Simulation summary

| Crystal | Symmetry | System | Method | Remark | Result |
|---|---|---|---|---|---|
| Au3Zn3Ga2 | Amm2 | - | PBEsol | - | cell volume per atom 15.9 Å³ per atom |
| InF3 | Pnma | on the lattice of BiF3 | PBEsol | - | average nearest-neighbor distance ⟨d_NN⟩ 2.126 Å; mean In-site bond distance (CN = 9) 2.518 Å |
| TaNbO5 | Pmc21 | +3% biaxial strain in the (010) plane | PBE | doubtful | directionally averaged hole effective mass (harmonic mean) 5.513 m_e |
| ordered Sn0.5Ge0.5Se | Pmc21 | uniaxial strain ε = -1.5% along [100] | rVV10 | - | longest Se bond length in the first coordination shell 2.882 Å; ⟨ε_⊥⟩ 0.641 % |
| ZrTi3Si2Ge2 | Pm | -0.8% biaxial strain in the (010) plane | MACE-MPA-0 (machine-learned potential) | - | cell volume per atom 16.0 Å³ per atom |
| Ga6P5As | Cm | - | PET-OMAD-S (machine-learned potential) | - | E_f -0.38 eV atom⁻¹ |
| Cs2VPbI6 | Fm-3m | - | revPBE | without LO-TO splitting | highest phonon wavenumber at q = 0 (without LO–TO splitting) 158 cm⁻¹ |
| Cd2SSe | R3m | - | rSCAN | - | m_e* 0.12 m_e |